Calculated properties

Ga₄Fe₃ in No. 12, (1 1 1̄) surface plane by r2SCAN => surface energy 1.4 J m⁻²
ZrLa₂O₅ in No. 62, (0 1 3) surface plane by r2SCAN => surface energy 1.0 J m⁻²
SnMnTl₂Te₄ in No. 121, (1 0 0) surface plane by r2SCAN => surface energy 0.2 J m⁻²
stannite CdAg₂GeSe₄, (0 0 1) surface plane by r2SCAN (remark: may be polar) => surface energy 0.9 J m⁻²
Ir₃ScB in No. 221, (2 1 0) surface plane by r2SCAN => surface energy 2.4 J m⁻²
Hf2CuGe4 in Cmcm, (170) surface by r2SCAN => surface energy 1.4 J m⁻²
Ga₂CuLa in No. 65, (1 1 1) surface plane by r2SCAN => surface energy 1.1 J m⁻²
CuCa₃ON₂ in No. 123, (0 0 1) surface plane by r2SCAN+rVV10 => surface energy 1.0 J m⁻²
Sn₂Ni₂VY in No. 160, (011̄2) surface plane, nonmagnetic calculation by r2SCAN (remark: may be polar) => surface energy 1.6 J m⁻²
Zr₂Hf₃Si₄ in No. 92, (2 1 0) surface plane by r2SCAN => surface energy 2.2 J m⁻²
monoclinic YLiO₂ in No. 14, (0 1 1) surface plane by r2SCAN => surface energy 0.9 J m⁻²
Cr₂Sc₄O₉ in No. 165, (0001) surface plane by r2SCAN => surface energy 1.5 J m⁻²